DFT results

Q: What does PET-OMAD-S (machine-learned potential) give for AlCuAgTi in P4mm, no. 99?
A: The average volume per atom is 14.7 Å^3/atom.

Q: What does DFT-r2SCAN give for TiCrCN in P4mm, no. 99?
A: The magnetic moment per atom is 0.60 Bohr magnetons per atom.

Task: estimate the optB86b-vdW result for the V_{Se}^{0} defect (site 5 of 7) in ordered Hf0.75Zr0.25Se1.75Te0.25 in P3m1, no. 156 (36-atom simulation cell).
Answer: density of states within about 0.4 eV of the Fermi energy 0.343 states/eV per atom

Task: estimate the DFT-r2SCAN result for a slab cut parallel to the (0001) plane of Rh (thickness ≈ 13 Å, Ru substituted for the outermost Rh).
Answer: electron work function 5.19 eV